First-principles data

According to MPB, on r²SCAN with the gap of HSE06, LiBC in P63/mmc has a min. pitch of two adjacent waveguides operating at 1550 nm of 1070 nm. According to MPB, on r²SCAN with the gap of HSE06, alpha-B in R-3m, no. 166 has a min. pitch of two adjacent waveguides operating at 1550 nm of 1170 nm. At the MPB, on r²SCAN+rVV10 with the gap of HSE06 level, Li3Zr2TiRh3Sn2Ge in I-4m2, no. 119 shows a min. pitch of two adjacent waveguides operating at 1550 nm of 771 nm. At the MPB, on r²SCAN+rVV10 with the gap of HSE06 level, MgCd2GeTe2Se2 in P3m1 shows a min. pitch of two adjacent waveguides operating at 1550 nm of 1088 nm. According to MPB, on r²SCAN with the gap of HSE06, AgCu2PSe4 in I-42m, no. 121 has a min. pitch of two adjacent waveguides operating at 1550 nm of 1177 nm. At the MPB, on r²SCAN with the gap of HSE06 level, GeSiB6 in Imma, no. 74 shows a min. pitch of two adjacent waveguides operating at 1550 nm of 1060 nm. At the MPB, on r²SCAN+rVV10 with the gap of HSE06 level, MgCd3Ge2Te3Se3 in R3m shows a min. pitch of two adjacent waveguides operating at 1550 nm of 893 nm. According to MPB, on r²SCAN+rVV10 with the gap of HSE06, LiHfRhSn in F-43m, no. 216 has a min. pitch of two adjacent waveguides operating at 1550 nm of 818 nm. At the MPB, on r²SCAN+rVV10 with the gap of HSE06 level, Ga3WMo3Se11 in P321, no. 150 shows a min. pitch of two adjacent waveguides operating at 1550 nm of 1011 nm. At the MPB, on r²SCAN+rVV10 with the gap of HSE06 level, CdZn3Sb2Te3 in P2221, no. 17 shows a min. pitch of two adjacent waveguides operating at 1550 nm of 1177 nm. According to MPB, on r²SCAN with the gap of HSE06, Ag2HgGeSeS3 in Cm has a min. pitch of two adjacent waveguides operating at 1550 nm of 1321 nm. At the MPB, on r²SCAN with the gap of HSE06 level, AgAuSb2Te4 in C2/c, no. 15 shows a min. pitch of two adjacent waveguides operating at 1550 nm of 824 nm.